Computed values

With r²SCAN, we obtain for Mg₆In₅ [Cmmm, no. 65] a (ρλ)_max (worst transport axis) of 15.1 ×10⁻¹⁶ Ω m².
Calculations on HfPt₄Al₃ [R-3m, no. 166] with r²SCAN yield a (ρλ)_max (worst transport axis) of 19.0 ×10⁻¹⁶ Ω m².